First-principles data

FeLiAsO3 in P1 | r²SCAN+U | heat of formation -1.62 eV/atom
NaSi2N3 in Cmc21 | r2SCAN | heat of formation -1.22 eV/atom
Bi2Te2O6IBr in P2_1/c | HSE06 | heat of formation -0.98 eV/atom
W3CaLi4O12 in P2/c | r2SCAN | heat of formation -2.53 eV/atom